Computed values

## Co3Au [Pbcm]
DFT-r2SCAN results
volume: 12.4 Å³/atom